According to transition-state theory on r²SCAN+rVV10, the reaction C3H7Cl2Si* + H* → C3H8 + Cl2Si* at a full inhibitor layer of trichloro(propyl)silane (bound by Si(nPr)Cl3 + H* → SiC3H7Cl2* + HCl; 2.7 per nm²) on amorphous Al2O3 surface bearing 7.2 OH groups per nm² (surface cell area 1.11 nm²) (remark: this method missed its lab check on layers' densities and losses; a lower path may exist; one patch of a glass that a learned potential made; the saddle may be that of another motion; the slab has a lower form; with estimated vibrations) has a logarithmic forward prefactor log10(ν_f/s⁻¹) at 250 °C of 12.4 and a lg(k_forward/s⁻¹) at 250 °C of -9.7.
According to transition-state theory on r²SCAN+rVV10, the reaction CHO2* → CHO* + O* at a full inhibitor layer of HCOOH (bound by HCOOH → CHO2* + ½ H2; 7.2 per nm²) on bare (110) face of molybdenum (surface cell area 1.54 nm²) (remark: this method missed its lab check on layers' densities and losses; with estimated vibrations) has a logarithmic forward prefactor log10(ν_f/s⁻¹) at 250 °C of 13.1 and a lg(k_forward/s⁻¹) at 250 °C of -2.9.
At the transition-state theory on r²SCAN+rVV10 level, the reaction 2 CH3SO3* → C2H6SO3* + SO3* at a full inhibitor layer of methanesulfonic acid (bound by MeSO3H → CH3SO3* + ½ H2; 5.4 per nm²) on bare Cu(111) (1.48 nm² cell) (remark: this method missed its lab check on layers' densities and losses; with estimated vibrations) shows a logarithmic forward prefactor log10(ν_f/s⁻¹) at 250 °C of 13.4 and a lg(k_forward/s⁻¹) at 250 °C of -6.2.